VIr (C2/m); PBEsol+DMFT; largest lasting moment of a d shell in the paramagnet 0.316 μB; largest instantaneous moment of a d shell 1.868 μB; mass enhancement of the quasiparticles 1.280
CoNi₂Pt (I4/mmm), point defect Fe_Co, 1 in every 8 substituted; PBEsol+DMFT; largest lasting moment of a d shell in the paramagnet 2.657 μB; largest instantaneous moment of a d shell 2.852 μB
MnTe₂ (Cmcm), point defect Teᵢ (q = 0), simulation box of 24 atoms; PBEsol+DMFT; largest lasting moment of a d shell in the paramagnet 3.539 μB; largest instantaneous moment of a d shell 3.699 μB
CuO₄Y₂ (I4/mmm); PBEsol+DMFT; largest lasting moment of a d shell in the paramagnet 0.237 μB; largest instantaneous moment of a d shell 0.796 μB; mass enhancement of the quasiparticles 2.064